Simulation summary

crystal & space group & case & theory & remark & axial ⁹¹Zr hyperfine coupling b (A∥ = a + 2b) [MHz] \\
\hline
monoclinic ZrO2 & P21/c & (Ga_Zr–N_O) defect complex, charge +1, spin 1/2, on the O site with 3 Zr at a mean 2.09 Å, about C1 symmetry, nucleus: Zr with 7 O at 2.02 to 2.37 Å, 3.29 Å from the atom with the most spin & HSE06 & this charge is never the stable one; the isotropic part lacks core polarization & -2.01 \\